{"compound": "cubic LuAl₃", "space_group": "#221", "system": "Va_Lu–Cᵢ center", "method": "r²SCAN", "remark": "not checked against measurements", "ΔEf relative to the most stable C site (Al-rich limit set by E_f = 0 for a native defect) [eV]": 0.04, "ΔEf relative to the most stable C site (Lu-rich limit set by E_f = 0 for a native defect) [eV]": 3.06, "E_f − E_f,min for C sites at mid-range chemical potentials [eV]": 1.55}
{"compound": "VSi2", "space_group": "P6222", "system": "interstitial C", "method": "GGA-PBEsol", "remark": "not checked against measurements", "ΔEf relative to the most stable C site (Si-rich limit set by E_f = 0 for a native defect) [eV]": 0.79}
{"compound": "cubic LiAl₃", "space_group": "#221", "system": "Va_Al–Cᵢ center, in a hole beside the vacant site", "method": "GGA-PBEsol", "remark": "not checked against measurements", "ΔEf relative to the most stable C site (Al-rich limit set by E_f = 0 for a native defect) [eV]": 0.85, "ΔEf relative to the most stable C site (Li-rich limit set by E_f = 0 for a native defect) [eV]": 0.73, "E_f − E_f,min for C sites at mid-range chemical potentials [eV]": 0.79}
{"compound": "Cu2Al3", "space_group": "P-3m1", "system": "C at a vacancy of Cu near Cu on Al's site, replacing one 2d Al atom", "method": "RPBE", "remark": "not checked against measurements; a lower pair with a displaced host atom isn't counted; may depend on the cell's size", "ΔEf relative to the most stable C site (Cu-rich limit set by E_f = 0 for a native defect) [eV]": 0.00, "ΔEf relative to the most stable C site (Al-rich limit set by E_f = 0 for a native defect) [eV]": 0.50, "E_f − E_f,min for C sites at mid-range chemical potentials [eV]": 0.24}
{"compound": "orthorhombic AlHf", "space_group": "#63", "system": "Va_Al–Cᵢ center, in a hole beside the vacant site", "method": "RPBE", "remark": "not checked against measurements; a lower pair with a displaced host atom isn't counted", "ΔEf relative to the most stable C site (Hf-rich limit set by E_f = 0 for a native defect) [eV]": 1.20, "ΔEf relative to the most stable C site (Al-rich limit set by E_f = 0 for a native defect) [eV]": 2.38, "E_f − E_f,min for C sites at mid-range chemical potentials [eV]": 1.79}
{"compound": "cubic ScAl₂", "space_group": "#227", "system": "Va_Sc–Cᵢ center", "method": "RPBE", "remark": "not checked against measurements; a host atom left its site as it relaxed; only metastable, as the same atoms are lower as a pair", "ΔEf relative to the most stable C site (Al-rich limit set by E_f = 0 for a native defect) [eV]": 0.92, "ΔEf relative to the most stable C site (Sc-rich limit set by E_f = 0 for a native defect) [eV]": 2.77, "E_f − E_f,min for C sites at mid-range chemical potentials [eV]": 1.85}
{"compound": "tetragonal VAl₃", "space_group": "#139", "system": "Va_Al–Cᵢ center, vacancy on the 4d Al site, D022 structure", "method": "GGA-PBEsol", "remark": "not checked against measurements", "ΔEf relative to the most stable C site (Al-rich limit set by E_f = 0 for a native defect) [eV]": 1.73, "ΔEf relative to the most stable C site (V-rich limit set by E_f = 0 for a native defect) [eV]": 0.98, "E_f − E_f,min for C sites at mid-range chemical potentials [eV]": 1.35}